L12 Pt3Ti / BEEF-vdW (remark: doubtful) / DOS near EF (about ±0.2 eV) 0.500 states/eV per atom